First-principles data

## ordered In$_{0.5}$Ga$_{0.5}$Sb$_{0.5}$As$_{0.5}$ (Cc)
hybrid DFT (HSE06) results
formation energy referenced to the I$\bar{4}$2d phases of InGaAs$_2$ and InGaSb$_2$: 14.15 meV/atom